Calculations on a C atom (in C4H10AlO; bonded to 3 H and Al) of the adsorbed product of the step N-H* + AlMe2(OiPr) → N-AlMe(OiPr)* + CH4 on β-Si<sub>3</sub>N<sub>4</sub>(0001) slab terminated by 6.0 NH<sub>2</sub> and 6.0 NH per square nanometer of surface (at a coverage of 0.67/nm²) with PBEsol ΔSCF on r2SCAN+rVV10 geometries (remark: not checked against measurements; the product may have lower forms) yield a ΔE<sub>B</sub>(C 1s) relative to gaseous Me2AlOiPr (reference C bound to 3 H and Al) of -2.14 eV.
With HSE06 ΔSCF on r2SCAN+rVV10 geometries, we obtain for a C atom (in C4F5; bonded to 2 C and F) of reacted hexafluorobutadiene (split into C4F5 (on Hf and O) and F (on Hf)) on bare monoclinic HfO2(-111) (coverage 0.76 per nm²) (remark: not checked against measurements; other products may be lower; less sure, as electrons probably drifted into a level that the hole pulls down) a core-level C 1s binding-energy shift (relative to C bonded to 2 C and F in gaseous C4F6) of -0.83 eV.
With r2SCAN ΔSCF, we obtain for the complex formed by a carbon dopant on an oxygen site and the hydrogen interstitial (C<sub>O</sub>–H<sub>i</sub>) in monoclinic zirconia [P2<sub>1</sub>/c] (charge +1, on the O site with 3 Zr at 2.05 to 2.16 Å, atom: C with 1 H at 1.09 Å, 1 O at 1.50 Å and 3 Zr at 2.20 to 2.83 Å, part of the defect) (remark: such values missed their lab check; less sure, as charge may have moved towards the hole) a C 1s core-level binding energy shift relative to interstitial C in charge state +4 of -8.51 eV and a C 1s XPS shift due to final-state effects (referenced to interstitial carbon in the +4 charge state) of -1.01 eV.
Calculations on a C atom (bonded to O and Co) of intact adsorbed CoCp(CO)2 on bare CoSi<sub>2</sub>(111) slab whose topmost trilayer is Si–Co–Si (at a coverage of 0.91/nm²) with RPBE ΔSCF on r2SCAN+rVV10 geometries (remark: not checked against measurements; partly dissociated, with a bond stretched by over 18%) yield a XPS chemical shift of C 1s from C bonded to O and Co in gas-phase cyclopentadienylcobalt dicarbonyl, with the work function of the surface before adsorption added of -1.13 eV.
Calculations on a C atom (in C9H17HfN2O3; bonded to H, 2 C and Hf) of the adsorbed product of the step O-Hf(C5H5)(NMe2)2* + O3 → O-Hf(NMe2)2(C5H5O3)* (earlier: HfCp(NMe2)3 binds at O-H and loses NMe2 as HNMe2) on α-cristobalite SiO2(101) with 4.9 single silanols per nm² (coverage 0.61 per nm²) with PBEsol ΔSCF on r2SCAN+rVV10 geometries (remark: not checked against measurements; the product may have lower forms) yield a BE(C 1s) − BE(C 1s of C bonded to H, 2 C and Hf in gaseous HfCp(NMe2)3) of -0.81 eV.
Calculations on a C atom (bonded to 2 H and 2 C; one of 2 alike) of intact adsorbed (benzene)(1,3-cyclohexadiene)ruthenium on bare RuAl(110) surface (at a coverage of 1.00/nm²) with r2SCAN ΔSCF on r2SCAN+rVV10 geometries (remark: not checked against measurements; partly dissociated, with a bond stretched by over 18%; at best metastable, as a reacted form is lower; the hole is probably overscreened in this small cell; a charge-transfer final state, so the main line may lie higher) yield a core-level C 1s binding-energy shift (relative to C bonded to 2 H and 2 C in gaseous Ru(C6H6)(chd), after adding the adsorbate-free surface's work function) of 0.47 eV and a final-state (screening) part of the C 1s shift (relative to C bonded to 2 H and 2 C in gaseous Ru(C6H6)(chd), after adding the adsorbate-free surface's work function) of -1.54 eV.
With r2SCAN ΔSCF on r2SCAN+rVV10 geometries, we obtain for a C atom (in C2H6N; bonded to 3 H and N; one of 2 alike) of reacted Sn(NMe2)4 (split into C6H18N3Sn (on Ir) and C2H6N (on Ir)) on pristine iridium (111) substrate (at a coverage of 0.98/nm²) (remark: not checked against measurements; other products may be lower) a C 1s core-electron binding energy shift (ΔCEBE) relative to C attached to 3 H and one N in gaseous TDMASn, corrected by adding the work function of the surface without adsorbates of -0.42 eV, a ΔE<sub>B</sub>(C 1s), initial-state part (vs. C bound to 3 H and N in gas-phase Sn(NMe2)4, adsorbate-free surface WF added) of 1.91 eV and a final-state (screening) part of the C 1s shift (relative to C bonded to 3 H and N in gaseous Sn(NMe2)4, after adding the adsorbate-free surface's work function) of -2.33 eV.
With r2SCAN ΔSCF on r2SCAN+rVV10 geometries, we obtain for a C atom (bonded to 3 H and C; one of 4 alike) of intact adsorbed SiH2(NEt2)2 on clean (001) face of TiSi<sub>2</sub> in the C54 structure (at a coverage of 0.64/nm²) (remark: not checked against measurements; the thin slab distorts; the surface is metastable, as it has a lower form; partly dissociated, with a bond stretched by over 18%) a core-level C 1s binding-energy shift (relative to C bonded to 3 H and C in gaseous SiH2(NEt2)2, after adding the adsorbate-free surface's work function) of -1.42 eV, an initial-state part of the C 1s shift (relative to C bonded to 3 H and C in gaseous SiH2(NEt2)2, after adding the adsorbate-free surface's work function) of 0.40 eV and a final-state (screening) part of the C 1s shift (relative to C bonded to 3 H and C in gaseous SiH2(NEt2)2, after adding the adsorbate-free surface's work function) of -1.82 eV.
Calculations on a C atom (in C11H24HfN3, which has no bond to the surface; bonded to H, 2 C and Hf; one of 5 alike) of reacted HfCp(NMe2)3 (turned into C11H24HfN3 (with H from the slab, with no bond to the surface)) on H_fcc/Ru(0001) at θ_H = 1 (at a coverage of 0.99/nm²) with PBEsol ΔSCF on r2SCAN+rVV10 geometries (remark: not checked against measurements; other products may be lower; the hole is probably overscreened in this small cell; a charge-transfer final state, so the main line may lie higher) yield a core-level C 1s binding-energy shift (relative to C bonded to H, 2 C and Hf in gaseous HfCp(NMe2)3, after adding the adsorbate-free surface's work function) of 0.77 eV.
With PBEsol ΔSCF on HSE06 geometries, we obtain for a C atom (bonded to 4 Si at 1.78 to 1.87 Å; 2.7 Å from the defect's centre; 1.6 Å into the 4H-SiC from the interface at the Si face (0001) of 4H-SiC) at interstitial H (charge -1; 0.6 Å into the amorphous SiO2 from the interface at the Si face (0001) of 4H-SiC) in a stack of SiO2 on the polar faces of 4H-SiC (remark: atoms' shifts narrowly missed their lab check; one small model of the interface) a shift in the carbon 1s core-electron binding energy from its mean inside the pristine 4H-SiC of -1.19 eV, a carbon 1s chemical shift excluding final-state screening, referred to the average photoemission line inside the defect-free SiC (4H polytype) of -1.34 eV and a final-state contribution to the C 1s core-level shift relative to the mean line inside defect-free 4H-SiC of 0.15 eV.
Calculations on a C atom (bonded to 2 H, O and C) of intact adsorbed EtOH on bare Cu(100) (coverage 0.99 per nm²) with r2SCAN ΔSCF on r2SCAN+rVV10 geometries (remark: not checked against measurements) yield a core-level C 1s binding-energy shift (relative to C bonded to 2 H, O and C in gaseous EtOH, after adding the adsorbate-free surface's work function) of -1.11 eV, an initial-state part of the C 1s shift (relative to C bonded to 2 H, O and C in gaseous EtOH, after adding the adsorbate-free surface's work function) of 1.23 eV and a final-state (screening) part of the C 1s shift (relative to C bonded to 2 H, O and C in gaseous EtOH, after adding the adsorbate-free surface's work function) of -2.34 eV.
Calculations on the complex formed by a silicon vacancy and the hydrogen interstitial (V<sub>Si</sub>–H<sub>i</sub>) in 4H-silicon carbide (4H polytype, charge -3, on the Si site with 4 C at 1.88 to 1.89 Å, atom: C with 3 Si at 1.77 to 1.78 Å, 2.1 Å from the defect) with HSE06 ΔSCF on r2SCAN geometries (remark: such values missed their lab check) yield a C 1s core-level shift relative to the same site in the perfect crystal of -3.01 eV and a C 1s core-level shift with respect to the site-averaged pristine bulk value of -3.04 eV.
With HSE06 ΔSCF on r2SCAN+rVV10 geometries, we obtain for a C atom (bonded to 3 H and N; one of 2 alike) of intact adsorbed HNMe2 on amorphous Al<sub>2</sub>O<sub>3</sub> bearing 7.2 OH groups per square nanometer (at a coverage of 0.90/nm²) (remark: not checked against measurements; one small patch, and a learned potential made the glass; the surface is metastable, as it has a lower form) a core-level C 1s binding-energy shift (relative to C bonded to 3 H and N in gaseous HNMe2) of 0.08 eV.
With r2SCAN ΔSCF on r2SCAN+rVV10 geometries, we obtain for a C atom (bonded to 2 F and C, and to Ti of the surface; one of 2 alike) of intact adsorbed hexafluorobutadiene on bare TiN(100) surface (at a coverage of 0.86/nm²) (remark: not checked against measurements; partly dissociated, with a bond stretched by over 18%; at best metastable, as a reacted form is lower) a binding-energy shift ΔE<sub>B</sub> of the C 1s level from that of C bound to 2 F and one C in gaseous C<sub>4</sub>F<sub>6</sub> after addition of the adsorbate-free surface's work function φ of -6.05 eV, an initial-state term of ΔE<sub>B</sub>(C 1s) relative to C bonded to 2 F and C in gaseous C<sub>4</sub>F<sub>6</sub> (adsorbate-free work function φ added to the surface E<sub>B</sub>) of -3.04 eV and a final-state contribution to the C 1s core-level shift relative to C bonded to 2 F and C in gas-phase C<sub>4</sub>F<sub>6</sub> after adding the work function of the adsorbate-free surface of -3.01 eV.
With r2SCAN ΔSCF on r2SCAN+rVV10 geometries, we obtain for a C atom (in CH3AlCl; bonded to 3 H and Al) of reacted AlMe2Cl (split into CH3AlCl (on Si) and CH3 (on Si)) on bare Si(100) p(2×2) surface with tilted dimers (at a coverage of 0.85/nm²) (remark: not checked against measurements; other products may be lower) a C 1s core-electron binding energy shift (ΔCEBE) relative to C attached to 3 H and Al in an isolated (CH3)2AlCl molecule of -2.06 eV, an initial-state part of the C 1s shift (relative to C bonded to 3 H and Al in gaseous AlMe2Cl) of -0.10 eV and a final-state (screening) part of the C 1s shift (relative to C bonded to 3 H and Al in gaseous AlMe2Cl) of -1.96 eV.
Calculations on a C atom (bonded to 2 F, and to 2 Rh of the surface) of intact adsorbed CF2 on bare Rh(111) (coverage 1.01 per nm²) with r2SCAN ΔSCF on r2SCAN+rVV10 geometries (remark: not checked against measurements) yield a C 1s BE shift from C with 2 bonded F neighbors in CF<sub>2</sub> vapor (WF of the adsorbate-free surface added) of -6.14 eV, an initial-state C 1s CLS vs C bonded to 2 F in CF<sub>2</sub>(g), after adding Φ of the adsorbate-free surface of -0.30 eV and a screening contribution to the C 1s binding energy shift with respect to C bound to 2 F in gaseous CF<sub>2</sub>, with the work function of the adsorbate-free surface added of -5.84 eV.